Computed values

Task: estimate the GGA-PBE result for a neutral H interstitial in Cu [Fm-3m] (27-atom cell).
Answer: electronic density of states near the Fermi level (within about 0.4 eV) 0.277 states/eV per atom

Q: What does r²SCAN give for the (110) surface plane of thortveitite-type Cd2O7V2 (5.5 Å thick layer) (remark: doubtful: it includes the strain energy of another functional's geometry)?
A: The surface energy γ is 0.58 J m-2.